Computed values

TiPt₄Se₅Te₅ in P3m1, neutral Ti self-interstitial, 45-atom supercell, referenced to the pure elements; HSE06+D3(BJ) (remark: doubtful: it includes the strain energy of another functional's geometry); formation energy E_f: -1.88 eV
Cu-Al compound Cu₂Al₅ in I4/mmm; WC; DOS near EF (about ±0.2 eV): 0.372 states/eV per atom
Ga8P7As in Fmm2; HSE; theoretical max. energy gap near EF: 2.185 eV; theoretical electronic gap between occupied and empty levels: 2.185 eV
Zr-Nb-Rh compound Zr₂NbRh in P4/mmm; PET-OMAD-S (machine-learned potential); volume per atom: 18.3 Å³ per atom
In-Au-Cu-Bi compound InAuCuBi in P3m1, (112̄0) slab, 8.7 Å thin film; GGA-PBEsol; DOS near EF (about ±0.2 eV): 0.546 states/eV per atom
Sr-Ca-Au-Ga compound Sr₂CaAu₄Ga₃ in P4̄m2, neutral Ca self-interstitial, calculated in a cell of 30 atoms; HSE12s; DOS near EF (about ±0.4 eV): 0.405 states/eV per atom
V-Ni compound V₃Ni in Pm3̄n, Bi substituting for Ni, site fraction 1/8; GGA-PBEsol; DOS near EF (about ±0.4 eV): 1.311 states/eV per atom
Ga3Al5As6Sb2 in R3m; r²SCAN; lattice parameter a: 4.101 angstrom; unit-cell parameter c: 80.45 angstrom
cesium potassium molybdenum bromide (Cs₂KMoBr₆) in Fm3̄m; HSE; net magnetization: 0.30 μB per atom
Pt-Pd-Al compound Pt₂PdAl in P4/mbm; r²SCAN+SOC; DOS near EF (about ±0.4 eV): 0.538 states/eV per atom
Mg3HfCo8 in P3m1; PBEsol+DMFT; largest local d moment surviving at long times in the paramagnet: 0.456 μB; largest instantaneous d-shell magnetic moment: 1.478 μB
tin hafnium sulfide (SnHfS₃) in Pnma; r²SCAN; direction-averaged hole mass mh (harmonic mean): 0.657 mₑ
Ta-Pt-Ni compound Ta₄PtNi in P4/mcc; WC (remark: doubtful: it includes the strain energy of another functional's geometry); heat of formation: -0.31 eV per atom
Hf₅CN₄ in I4/mmm, neutral Hf vacancy (next to 1 C and 5 N), 50-atom supercell, referenced to the pure elements; GGA-PBEsol (remark: doubtful); formation energy E_f: 3.29 eV
iron cobalt hafnium silicide (FeCoHfSi₂) in I4̄m2, (100) slab, 5.6 Å thin film; PET-OMat-S (machine-learned potential); surface energy per unit area: 2.50 J m-2
calcium iron platinum oxide (Ca₄FePtO₈) in Cmmm; HSE; net magnetization: 0.29 μB per atom
barium vanadium tin fluoride (BaVSnF₆) in P1; GGA-PBEsol; lattice parameter a: 4.959 angstrom; cell parameter along the b axis: 5.468 angstrom; unit-cell parameter c: 5.617 angstrom
(010) La₂OS₂ surface in Cmc2₁, 22.9 Å thin film; HSE; theoretical VBM–CBM gap: 2.82 eV
Cr-Zn compound CrZn₄ in I4/m, (110) slab, 8.4 Å thin film; r²SCAN; DOS near EF (about ±0.2 eV): 0.329 states/eV per atom; largest local magnetic moment (spin contribution): 3.624 μB
Pd5Cu4 in I4/mmm, (110) surface, 17.0 Å film; r²SCAN; theoretical VBM–CBM gap: 0.00 eV
Mg2RuPt9 in P4/mmm, Ag substituting for Pt (site 3 of 4), 1 in 18; PET-MAD-S 1.6 (machine-learned potential); ΔE_sub: 0.65 eV
magnesium lead sulfide (Mg₃Pb₅S₈) in Amm2, Bi substituting for Mg (site 1 of 2), site fraction 1/6; LDA (remark: doubtful: it includes the strain energy of another functional's geometry); ΔE_sub: 2.71 eV
Rb2ZnGe in Cmcm, neutral Rb interstitial, 32-atom cell; HSE; theoretical max. energy gap near EF: 0.495 eV; largest local magnetic moment (spin contribution): 0.025 μB
sodium lithium iodide (Na₄LiI₅) in Immm, (100) slab, 4.4 Å thin film; HSE; EA: 2.04 eV